DFT results

[r2SCAN+U] Rb₂KFeF₅ (space group #129): magnetic moment per atom = 0.00 Bohr magnetons per atom
[r2SCAN] Fe₈Co₃Rh₅ (space group #221): magnetic moment per atom = 2.28 Bohr magnetons per atom
[r2SCAN] KZnP₃O₉ (space group #146): magnetic moment per atom = 0.00 Bohr magnetons per atom
[r2SCAN] CrVS₃ (space group #163) (remark: the magnetic order is undecided): magnetic moment per atom = 0.60 Bohr magnetons per atom